Simulation summary

DFT (r2SCAN) gives MgPa2O6 (space group Immm) a net magnetization of 0.00 μB per atom.

DFT (r2SCAN) gives monoclinic ZnZr32Te31 (space group Cm) an E_form of -0.97 eV/atom.

DFT (r2SCAN) gives tetragonal ZrVSi (space group P4/nmm) (remark: the magnetic order is undecided) a maximum local moment m_max of 0.33 Bohr magnetons, a net magnetization of 0.00 T, a spin polarization ratio at the Fermi energy (absolute value) of 0.00 % and an energy gain of the FM state over the most stable alternative spin configuration of 0.0 meV per magnetic atom.

hybrid DFT (HSE06) predicts that orthorhombic In24V7SbO56 (space group Fmm2) has a calculated band-gap energy (incl. SOC) of 2.84 eV.

DD-r2SCANH with spin-orbit coupling gives triclinic TlCu7Ga8O16 (space group P1) a calculated band gap of 2.63 eV.

DFT (r2SCAN) gives a V_Sc^{0} center in tetragonal Sc4RhIn3 (space group P4/mmm) a vacancy-induced change in total magnetic moment of 1.52 Bohr magnetons.

DFT (r2SCAN) predicts that the (331) surface of GdCu4Hg (space group F-43m) has a surface formation energy of 1.50 J m⁻².

r2SCAN+rVV10 gives PbSnTe2 (space group P4/mmm) a mean atomic volume of 33.0 A^3/atom.

DFT (r2SCAN) predicts that the (301) surface of Cu8Si (space group I4/mmm) (remark: on (301), next to Cu) has a dissociative adsorption barrier of gas-phase H2 (r2SCAN) of 0.38 eV, a DFT-r2SCAN energy of side-by-side H2 dissociation products of -0.66 eV and a r²SCAN transition state energy for dissociative chemisorption of H2 of 0.38 eV.

DFT (r2SCAN) gives trigonal Fe4AlGe (space group P3m1) a density ρ of 7.29 g/cc, a ΔE vs. competing phases of 100 meV atom⁻¹, a cohesive energy per atom of 4.40 eV/atom and a DOS at EF of 0.84 per eV per atom.

r2SCAN+rVV10 predicts that the orthorhombic Y2ZrN (105) surface (space group Immm) has a work function Φ of 2.82 eV.

DFT (r2SCAN) gives orthorhombic Rb3TaSe4 (space group Pnma) an ion-clamped dielectric constant (r²SCAN) of 3.82.

r2SCAN+U gives orthorhombic ErMnO3 (erbium manganite) (space group Pnma) a density ρ of 8.07 g/cc and a ΔE vs. competing phases of 21 meV atom⁻¹. When ErMnO3 (hexagonal, P63cm) is measured, the density is 7.282 g/cm³ (X-ray diffraction).

r2SCANh predicts that monoclinic ordered Ba0.9375Sr0.0625Zr0.75Ti0.25O3 (space group Cm) has a mean atomic volume of 14.2 A^3/atom.

r2SCAN+rVV10 gives a V_Br^{0} center in monoclinic BaSbBr (space group P21/m) (in the bromine-rich limit) an E_form of 4.42 eV.

DFT (r2SCAN) predicts that orthorhombic Pd8ZnSb2 (space group Immm) has an E_form of -0.42 eV/atom.

DFT (r2SCAN) predicts that the monoclinic Ca2Pd6Sb (111) surface (space group C2/m) has a work function Φ of 3.47 eV.

hybrid DFT (HSE06) predicts that monoclinic BeAl2SiN4 (space group Pc) has a calculated smallest valence-to-conduction band separation at the same k-point of 6.51 eV.

DFT (r2SCAN) gives triclinic AgHf14ZrO32 (space group P1) a mean atomic volume of 11.6 A^3/atom.

DFT (r2SCAN) gives the orthorhombic Zr3GeC (010) surface (space group Cmcm) a surface formation energy of 1.85 J m⁻².

r2SCAN+rVV10 gives the (0001) facet of rhombohedral NdSI (neodymium sulfide iodide) (space group R-3m) a surface formation energy of 0.10 J m⁻².

RPBE predicts that the (010) surface of Cs2ZrAs2 (space group Ibam) (remark: relaxed again to a volume 9% larger than its try's) has an energy of hydrogen adsorption with the revised Perdew–Burke–Ernzerhof (RPBE) functional of 0.73 eV.

r2SCAN0 gives triclinic SrPdZr7O16 (space group P1) (remark: the magnetic order is undecided) a maximum local moment m_max of 1.37 Bohr magnetons, a net magnetization of 0.08 T and an energy gain of the FM state over the most stable alternative spin configuration of 0.0 meV per magnetic atom.

r2SCAN+U gives rhombohedral Ni2FeSbO6 (space group R3) a net magnetization of 0.00 μB per atom.